DFT results

| Formula | Case | Theory | Remark | Segregation energy from a substitutional site in bulk NiSi (negative if bound) [eV] |
|---|---|---|---|---|
| substitutional Sn on Ni sites at the (110) twin boundary of MnP-type NiSi | substituting for Ni 2.9 Å from the boundary plane, one solute atom per 0.68 nm² | r2SCAN | not checked against measurements | -0.18 |